Calculated properties

(116)[1-10] symmetrical tilt grain boundary in C11b MoSi₂ by PBEsol (remark: not checked against measurements) → work of separation 4.36 J/m²
the Al-terminated θ-CuAl2(110) / 8.2 O atoms per nm² / Al2-terminated θ-CuAl2(110) junction, listed from the bottom up, close-packed rows parallel by r²SCAN (remark: this method missed its lab check; an idealized interface; the parted faces rebuild) → work of separation (at the weakest cut) 1.66 J/m²
the Σ5 (310)[001] symmetric tilt grain boundary in diamond-cubic C by r²SCAN (remark: not checked against measurements) → work of separation 8.68 J/m²
(101) twin boundary in monoclinic ZrO₂ by r²SCAN (remark: not checked against measurements; a lower structure may exist) → work of separation 2.84 J/m²
the Σ21 (541)[-111] symmetric tilt grain boundary in CsCl-type NiAl by r²SCAN (remark: not checked against measurements) → work of separation 2.64 J/m²
symmetric Σ17 [1-10] tilt boundary on (223) in RuAl with the CsCl structure by r²SCAN (remark: not checked against measurements) → work of separation 4.16 J/m²
(20-23) TB in WC-type TaN by RPBE (remark: not checked against measurements; a lower structure may exist; the cut leaves faces that lie above the crystal's plain ones) → work of separation 3.62 J/m²
(31-42) twin interface in Ti (hcp) by PBEsol (remark: not checked against measurements; may depend on the cell's size; the boundary is a wide layer) → work of separation 3.85 J/m²
interlayer of nitrogen (3.3 atoms/nm²) sandwiched between Si-terminated (111) surfaces of fluorite-structure CoSi₂, bottom layer named first, in-plane close-packed rows parallel, upper lead aligned with lower lead by RPBE (remark: the same calculation in r2SCAN missed its lab check; an idealized interface; a lower structure may exist) → work of separation (at the weakest cut) 2.36 J/m²
the Σ11 (110) twist grain boundary in bcc Ta by RPBE (remark: not checked against measurements; the work of separation may be too high) → work of separation 3.81 J/m²
the CsCl-type IrAl(110) / 7.9 F atoms per nm² / CsCl-type IrAl(110) junction, listed from the bottom up, close-packed rows parallel by RPBE (remark: the same calculation in r2SCAN missed its lab check; an idealized interface; the parted faces rebuild; a lower structure may exist) → work of separation (at the weakest cut) 1.74 J/m²
Σ3 asymmetric tilt GB in fcc Ir, (55-7) plane of one grain facing (-1-13) of the other, tilt axis [1-10] by r²SCAN (remark: not checked against measurements) → work of separation 4.53 J/m²
Σ9 (110)/(-7-78)[1-10] asymmetric tilt grain boundary in bcc Mo by RPBE (remark: not checked against measurements) → work of separation 3.43 J/m²
the Σ17 (223)[1-10] symmetric tilt grain boundary in fcc Al by r²SCAN (remark: not checked against measurements) → work of separation 1.54 J/m²
(33-61) TB in WC-type MoP by RPBE (remark: not checked against measurements) → work of separation 2.60 J/m²
the Si-terminated fluorite NiSi2(111) / 14.3 O atoms per nm² / Si-terminated fluorite NiSi2(111) junction, listed from the bottom up, close-packed rows parallel, the two leads aligned by r²SCAN (remark: this method missed its lab check; an idealized interface; the parted faces rebuild; a lower structure may exist) → work of separation (at the weakest cut) 0.81 J/m²